r²SCAN+rVV10//rev-vdW-DF2 gives adsorbed CH3C on the Si-terminated (011) facet of IrSi (axes chosen so that b < a < c) (remark: the same calculation in rev-vdW-DF2 missed its lab check) an E_f (vs. CH4(g), H2(g)) of 2.36 eV.